First-principles data

the perovskite compound BaSnO$_3$ ((001) film at 0% biaxial strain, space group Pm-3m, pseudocubic axes a ≤ b) was studied in r2SCAN+rVV10 (remark: not checked against measurements), where its length of lattice vector a equals 4.121 Å, its lattice parameter b equals 4.121 Å, its unit-cell dimension c equals 4.121 Å, its V$_f$.u. equals 69.98 Å³ and its average inter-octahedral bond angle at the shared anions equals 180.0 deg.
polar orthorhombic (Pca21) HfO$_2$ with N on 6.25% of the anion sites and compensating vacancies on 3.12% of the O sites (Hf$_{32}$O$_{58}$N$_4$ supercell, cell shape and volume relaxed to zero stress) was studied in DFT (r2SCAN) (remark: not checked against measurements), where its unit-cell dimension a equals 5.211 Å, its lattice constant b equals 5.053 Å and its cell length c equals 5.075 Å.
Sc-doped wurtzite GaN with Sc on 41.7% of cation sites ((0001) film, +1% epitaxial strain, one Ga$_{28}$Sc$_{20}$N$_{48}$ SQS supercell) was studied in DFT (r2SCAN) (remark: not checked against measurements), where its unit-cell dimension a equals 3.371 Å and its cell length c equals 5.137 Å.
Within DFT (r2SCAN), B-doped wurtzite GaN with B on 12.5% of cation sites (fully relaxed Ga$_{42}$B$_6$N$_{48}$ supercell, one special quasi-random structure) (remark: not checked against measurements) is found to have a unit-cell dimension a of 3.105 Å and a cell length c of 5.067 Å.
Within r2SCAN+rVV10, rs-GaN with 16.7 cation% Zn and 16.7 cation% Si (fully relaxed Ga$_{32}$Zn$_8$Si$_8$N$_{48}$ supercell, one special quasi-random structure) (remark: not checked against measurements) is found to have a unit-cell dimension a of 4.187 Å.
Within DFT (LDA), cubic NaCl-structured Al$_{0.67}$Sc$_{0.33}$N with anion-site O (12.5% of anion sites) compensated by cation-site vacancies (4.17% of cation sites) (fully relaxed Al$_{30}$Sc$_{16}$N$_{42}$O$_6$ supercell, one special quasi-random structure) (remark: not checked against measurements) is found to have a unit-cell dimension a of 4.173 Å.
Within r2SCAN+rVV10, layered hexagonal (held flat) Al0.67Sc0.33N with Zn on 6.25% of the cation sites and compensating vacancies on 2.08% of the N sites (stress-free, one quasi-random Al29Sc16Zn3N47 cell) (remark: not checked against measurements) is found to have a unit-cell dimension a of 3.446 Å and a cell length c of 4.285 Å.
h-BN-like AlN with 33.3% Dy substitution on the cation sublattice, layers constrained to be planar (fully relaxed Al$_{32}$Dy$_{16}$N$_{48}$ supercell, one special quasi-random structure) was studied in DFT (PBEsol) (remark: not checked against measurements), where its unit-cell dimension a equals 3.528 Å and its cell length c equals 4.543 Å.
Within r2SCAN+rVV10, h-BN-like GaN with 50% Lu substitution on the cation sublattice, layers constrained to be planar (fully relaxed Ga$_{24}$Lu$_{24}$N$_{48}$ supercell, one special quasi-random structure) (remark: not checked against measurements) is found to have a unit-cell dimension a of 3.611 Å and a cell length c of 4.692 Å.
Within DFT (PBEsol), rock salt GaN with Mg on 4.17% of the cation sites and Si on 4.17% of the cation sites (stress-free, one quasi-random Ga44Mg2Si2N48 cell) (remark: not checked against measurements) is found to have a unit-cell dimension a of 4.213 Å.
Within DFT (PBEsol), cubic rocksalt (B1) Ga$_{0.75}$Sc$_{0.25}$N with 4.17% boron substitution on the cation sublattice (fully relaxed Ga$_{34}$Sc$_{12}$B$_2$N$_{48}$ supercell, one special quasi-random structure) (remark: not checked against measurements) is found to have a unit-cell dimension a of 4.303 Å.
polar orthorhombic (Pca21) HfO$_2$ with Sc on 12.5% of the cation sites and Ta on 12.5% of the cation sites (fully relaxed Hf$_{24}$Sc$_4$Ta$_4$O$_{64}$ supercell, one special quasi-random structure) was studied in DFT (r2SCAN) (remark: not checked against measurements), where its unit-cell dimension a equals 5.232 Å, its lattice constant b equals 5.005 Å and its cell length c equals 5.042 Å.
Within DFT (PBEsol), calcium- and titanium-codoped wurtzite AlN, with 8.33% and 8.33% of cation sites occupied, respectively ((0001) film, +3% epitaxial strain, one Al$_{40}$Ca$_4$Ti$_4$N$_{48}$ SQS supercell) (remark: not checked against measurements) is found to have a unit-cell dimension a of 3.283 Å and a cell length c of 4.877 Å.
Within DFT (PBEsol), Ca-substituted perovskite SrHfO$_3$ (6 Ca on Sr sites per 8 formula units) (unstressed P21/m structure, one quasi-random configuration, a ≤ b ≤ c in pseudocubic notation) (remark: not checked against measurements) is found to have a length of lattice vector a of 3.995 Å, a lattice parameter b of 4.000 Å, a unit-cell dimension c of 4.008 Å, a V$_f$.u. of 64.02 Å³, an average inter-octahedral bond angle at the shared anions of 148.2 deg and a largest deviation of α, β or γ from 90° of 1.5 deg.
Within DFT (LDA), polar orthorhombic (Pca21) ZrO$_2$ with Ba on 6.25% of the cation sites and W on 6.25% of the cation sites (fully relaxed Zr$_{28}$Ba$_2$W$_2$O$_{64}$ supercell, one special quasi-random structure) (remark: not checked against measurements) is found to have a unit-cell dimension a of 5.235 Å, a lattice constant b of 5.070 Å and a cell length c of 5.085 Å.
LaIr$_3$Ge$_2$ (space group P6/mmm) was studied in DFT (r2SCAN), where its length of lattice vector a equals 5.678 Å and its cell length c equals 3.802 Å.
Within DFT (LDA), cubic rocksalt (B1) Al$_{0.75}$Sc$_{0.25}$N with 12.5% indium substitution on the cation sublattice (fully relaxed Al$_{30}$Sc$_{12}$In$_6$N$_{48}$ supercell, one special quasi-random structure) (remark: not checked against measurements) is found to have a unit-cell dimension a of 4.222 Å.
layered hexagonal (held flat) AlN with Li on 4.17% of the cation sites and Ti on 8.33% of the cation sites (stress-free, one quasi-random Al42Ti4Li2N48 cell) was studied in DFT (LDA) (remark: not checked against measurements), where its unit-cell dimension a equals 3.299 Å and its cell length c equals 4.104 Å.
perovskite SrTiO3 with 4 Ca for Sr in 8 formula units (one quasi-random cell, (001) film clamped to the lattice of SrMoO3, space group Pm, pseudocubic axes a ≤ b) was studied in DFT (PBEsol) (remark: not checked against measurements; for one orientation of the dopants), where its length of lattice vector a equals 3.951 Å, its lattice parameter b equals 3.951 Å, its unit-cell dimension c equals 3.781 Å and its V$_f$.u. equals 59.03 Å³.
polar orthorhombic (Pca21) ZrO$_2$ with Al on 12.5% of the cation sites and compensating vacancies on 3.12% of the O sites (fully relaxed Zr$_{28}$Al$_4$O$_{62}$ supercell, one special quasi-random structure) was studied in DFT (r2SCAN) (remark: not checked against measurements; the polar phase is strongly distorted), where its unit-cell dimension a equals 5.267 Å, its lattice constant b equals 5.037 Å and its cell length c equals 5.073 Å.
Within r2SCAN+rVV10, Pca2₁ ZrO$_2$ with 12.5% Ce on the cation sites ((111) film, +2% epitaxial strain, one Zr$_{28}$Ce$_4$O$_{64}$ SQS supercell) (remark: not checked against measurements) is found to have a unit-cell dimension a of 5.351 Å, a lattice constant b of 5.156 Å and a cell length c of 5.175 Å.
layered hexagonal (held flat) GaN with Sc on 20.8% of the cation sites (stress-free, one quasi-random Ga38Sc10N48 cell) was studied in r2SCAN+rVV10, where its unit-cell dimension a equals 3.396 Å and its cell length c equals 4.585 Å.
Within DFT (r2SCAN), rock salt Al0.75Sc0.25N with Zn on 4.17% of the cation sites and O on 4.17% of the anion sites (stress-free, one quasi-random Al34Sc12Zn2N46O2 cell) (remark: not checked against measurements) is found to have a unit-cell dimension a of 4.187 Å.
Within DFT (LDA), aluminum-doped TiO$_2$ anatase with interstitial hydrogen (1 Al in place of Ti and 1 H_int in 16 formula units) (most stable of the configurations tested, unstressed, P1 space group, axes in the ideal anatase setting with a ≤ b) (remark: not checked against measurements) is found to have a length of lattice vector a of 3.737 Å, a lattice parameter b of 3.742 Å, a unit-cell dimension c of 9.438 Å, a V$_f$.u. of 33.00 Å³ and a largest deviation of α, β or γ from 90° of 0.1 deg.